First-principles data

Q: What does DFT (r2SCAN) give for a (001)-oriented surface of monoclinic VP$_{4}$ (vanadium tetraphosphide) (C2/c, #15) (terminated by 2 P, with V beneath, from the bulk band edges)?
A: The ionisation energy is 5.22 eV.

Q: What does DFT (r2SCAN) give for the (001) surface of MgGeAs2 (I-42d) (ending in half a plane of As over MgGe, from the bulk band edges)?
A: The ionisation energy is 5.29 eV.

Q: What does DFT (r2SCAN) give for the (11-20) rhombohedral WMg$_{3}$O$_{6}$ surface (R-3, #148) (O-terminated, with 2 Mg beneath, from the bulk band edges)?
A: The ionisation energy is 6.57 eV.

Task: estimate the hybrid DFT (HSE06) result for the (311) cubic Mo$_{4}$GaTe$_{4}$Se$_{4}$ surface (F-43m, #216) (Mo-terminated, with 2 Se and Mo beneath, from the bulk band edges).
Answer: ionisation energy 4.31 eV

Task: estimate the DFT (r2SCAN) result for the (10-10) 6H-barium metatitanate surface (terminated by a half-occupied layer of Ba$_{2}$Ti$_{2}$, with O beneath, from the bulk band edges).
Answer: ionisation energy 3.53 eV

Q: What does r²SCAN+rVV10 give for the (100) surface of PbSe3 (P21/m) (ending in Se over Se and Pb, from the bulk band edges)?
A: The ionisation energy is 4.99 eV.

Q: What does hybrid DFT (HSE06) give for a (10-11)-oriented surface of trigonal KLaFe(CN)$_{6}$ (potassium lanthanum ferrocyanide) (P-31c, #163) (terminated by a half-occupied layer of FeN$_{2}$, with K beneath, from the bulk band edges)?
A: The ionisation energy is 6.61 eV.

Task: estimate the r²SCAN+rVV10 result for the (10-11) surface of Sr3Se2S (P-3m1) (ending in half a plane of S over Sr, from the bulk band edges).
Answer: ionisation energy 5.11 eV

Task: estimate the r²SCAN+U result for the (001) orthorhombic perovskite scandium chromite surface (O-terminated, with 2 O and Sc beneath, from the bulk band edges).
Answer: ionisation energy 5.22 eV

Q: What does hybrid DFT (HSE06) give for the (100) orthorhombic CrCaSrF$_{7}$ surface (Pnma, #62) (F-terminated, with CaF$_{4}$ beneath, from the bulk band edges)?
A: The ionisation energy is 8.05 eV.

Task: estimate the DFT (r2SCAN) result for the (11-1) monoclinic Zn$_{3}$MgO$_{4}$ surface (Cm, #8) (Zn$_{2}$O$_{2}$-terminated, with MgZnO$_{2}$ beneath, from the bulk band edges).
Answer: ionisation energy 6.35 eV

Q: What does DFT (r2SCAN) give for the (0001) hexagonal GaInZn$_{4}$O$_{7}$ surface (P6$_{3}$/mmc, #194) (terminated by a half-occupied layer of GaO, with O beneath, from the bulk band edges)?
A: The ionisation energy is 6.27 eV.